DFT results

Compound; Space group; Functional; Modulus of elasticity in shear [GPa]; Elastic modulus [GPa]
ZrTe; I4_1md; r2SCAN+rVV10; 58; 146